- InMe3 adsorbed on fluorinated MgO(111), with 13.1 bridging F per nm², coverage 1.09 per nm², intact: r2SCAN+rVV10 shortest nonbonded In···F distance between adsorbate In and surface F 2.77 angstrom